Calculated properties

We ran ωB97M-V/SMD//B3LYP-D4 on the second transition state in the aqueous oxidation of the Ge-Si bond of Ge(SiH3)(OH)2-SiH3 (a cluster model of SiGe) by peracetic acid with HF (3 further explicit waters, etchant at 1 mol/L, its parts already together, multistep oxidation; at this point: Ge-O forms, Ge-Si breaks, O-O breaks and H transfer) and found that its Ge-Si Wiberg bond order (bond to the leaving group) is 0.64, its intrinsic atomic orbital charge on the central Ge is 0.71 e, its intrinsic atomic orbital charge on the leaving Si is 0.69 e and its Ge-O Wiberg bond order (forming bond) is 0.12.
We ran B2GP-PLYP-D3(BJ)//ωB97X-D3(BJ) on the gas-phase dissociative ionization e⁻ + AsFBr → AsBr⁺ + F + 2 e⁻ (remark: not checked against measurements) and found that its thermochemical threshold energy at 0 K is 12.97 eV.